{"formula": "bare RuAl(110)", "case": "ordered monolayer of the amine C8H19N (R-NH2 → RNH2*, R = octyl), 3.99 molecules per nm², 1 per cell", "xc": "r2SCAN+rVV10 on rev-vdW-DF2 geometries", "remark": "this kind of calculation missed its lab check; r2SCAN+rVV10's magnetism here may be an artefact; such changes were mostly too negative", "Φ_coated − Φ_uncoated [eV]": -2.67}
{"formula": "aqueous half-reaction [GeF₂(OH)₂(H₂O)₂] + 2 H⁺ + 2 e⁻ ⇌ [GeF₂(H₂O)] + 3 H₂O", "xc": "PBE0-D3(BJ)/SMD//B3LYP-D4 with no outer waters", "remark": "the same calculation in ωB97M-V/SMD missed its lab check; the method's mean absolute error on like measurements is 0.38 V", "standard electrode potential vs SHE [V]": 0.07}
{"formula": "gaseous GaH3(NCMe)", "case": "name: (acetonitrile)trihydridogallium", "xc": "binary-encounter-Bethe (BEB) theory on G0W0 levels//ωB97X-D3(BJ)", "remark": "this method missed its lab check", "maximum total electron-impact ionization cross section [Å²]": 10.9}
{"formula": "TiO₂", "sg": "I4₁/amd, #141", "case": "anatase structure, in tension along [110], other stresses relaxed", "xc": "r²SCAN", "remark": "past the first instability in r2SCAN", "true axial stress σt under 37.5% tensile strain [GPa]": 47.0, "true axial stress σt under 40% tensile strain [GPa]": 47.4, "true axial stress σt under 42.5% tensile strain [GPa]": 47.5, "true axial stress σt under 45% tensile strain [GPa]": 47.4, "true axial stress σt under 47.5% tensile strain [GPa]": 47.0, "true axial stress σt under 50% tensile strain [GPa]": 46.4}